DFT results

asymmetric 26.5° grain boundary (7 -12 4)/(-13 -6 2) (Σ19) in bcc Mo by r²SCAN + Landauer transport (remark: this method missed its lab check) => specific resistance 0.938 fΩ m², mean electron reflection probability (incident from the (7 -12 4) grain) 52.8 %, mean electron reflection probability (incident from the (-13 -6 2) grain) 53.4 %, Landauer conductance per area 0.5662 ×10¹⁵ S/m²
Si–N bond cleavage by aqueous OH⁻ in the silicon nitride cluster model SiF3-NHSiH3, 3 further explicit waters, etchant at 1 mol/L, associative path by PBE0-D3(BJ)/SMD//B3LYP-D4 (remark: this method missed its lab check; the change with temperature is unreliable; ωB97M-V's Si-N barriers are far below those from measured etch rates) => log10 of the Eyring rate per bond in s⁻¹ (80 °C, 1 mol/L of etchant) 4.7
polar o-phase of ZrO2 (Pca2₁), clamped to the polar phase's (001) plane at +1% biaxial strain, in its own lowest orientation by r²SCAN+rVV10 => volume per cation site 34.24 Å³, mean in-plane stress (positive if tensile) 2.9 GPa
bare Ru(0001) slab, reaction Si(nPr)Cl3 → SiC3H7Cl* + Cl* + Cl* (in which further bonds part too; Si(nPr)Cl3 = trichloro(propyl)silane), 1.01 nm² cell, gas at 10 Pa by transition-state theory on r²SCAN+rVV10 (remark: this method missed its lab check on sticking probabilities; other bonds change too) => log10 of the net rate per site in s⁻¹, ignoring competing reactions (150 °C) 4.3, log10 of the net rate per site in s⁻¹, ignoring competing reactions (250 °C) 4.2, log10 of the net rate per site in s⁻¹, ignoring competing reactions (350 °C) 4.0, log10 of the net rate per site in s⁻¹, ignoring competing reactions (450 °C) 3.6
amorphous gallium zinc oxide (2:1 Ga:Zn) with one O replaced by N, at an O site originally bonded to Ga at 1.89 Å, Ga at 1.93 Å, Ga at 1.96 Å by HSE06 (remark: a learned potential made the glass; not checked against measurements, and a related check on crystals missed; a single hole may be bound too weakly; one site in one model; includes a lasting rearrangement of the glass) => transition level below conduction band (+1/0) 1.26 eV, transition level below conduction band (0/-1) 1.70 eV, transition level above valence band (+1/0) 1.48 eV, transition level above valence band (0/-1) 1.04 eV
an antiparallel bilayer of PtSe2 in AbC CbA stacking, at +4% biaxial strain, sites lettered from the bottom, anions in capitals by rev-vdW-DF2 (remark: not checked against measurements; sensitive to the choice of valence shells) => energy relative to AbC AcB stacking 165.76 meV per unit cell, interlayer spacing between the facing atomic planes 3.697 Å
trinickel silicide (Ni3Si) (Pm-3m), oxygen interstitial migration by r²SCAN+rVV10 on rescaled r²SCAN geometries (remark: not checked against measurements) => migration barrier for diffusion in three dimensions (without zero-point energy) 0.94 eV, migration barrier for diffusion in three dimensions (with zero-point energy from r2SCAN) 0.87 eV
zirconium diboride (ZrB2) (P6/mmm), vacancy-assisted nickel migration, on Zr's site, paired with a vacancy of Zr by r2SCAN (remark: not checked against measurements; may not be converged with the cell's size) => solute-vacancy binding energy (positive if they attract) -0.17 eV